{"compound": "Cs2HgSnTe4", "space_group": "P4/nbm", "method": "r2SCAN+rVV10", "volume [Å³ per atom]": 38.8}